Q: What does DFT (PBE) give for HfWMo₂N₄ (space group C2/m, No. 12) (biaxially strained by +1% in the (001) plane)?
A: The atomic volume is 10.7 A^3/atom.

In the lab, unstrained CuScO2 (phase not stated) shows an optical gap of 3.3 eV.
Q: What does PBE0 give for CuScO₂ (space group P6₃/mmc, No. 194) (keeping the CuGaO₂ lattice)?
A: The calculated energy gap is 4.18 eV.

Q: What does GW (G0W0@PBE) give for YScInN3 (space group P3m1)?
A: The calculated energy gap is 1.99 eV.

Task: estimate the DFT (PBEsol) result for Ga₃AlN₄ (space group P3m1, No. 156).
Answer: D_calc 5.444 g cm⁻³, ⟨dNN⟩ 1.925 Å, unit-cell parameter a 3.164 Å, c-axis length 10.28 Å and average distance from the Ga site to its 4 nearest neighbors 1.942 Å